Calculated properties

Q: What does GGA-PBEsol give for ordered Sc0.75In0.25N in Pm-3m, no. 221 (at 6 GPa)?
A: The lowest optical phonon at the zone centre (negative if imaginary) is 160.9 cm⁻¹, the mean lattice thermal conductivity at 300 K is 23.48 W/(m K) and the mean lattice thermal conductivity at 300 K with a single isotope of each element is 23.51 W/(m K).

Task: estimate the HISS result for Ti3VW2Rh3Ga3 in Imm2, no. 44 (remark: not the ground state).
Answer: net moment 0.6 μB per atom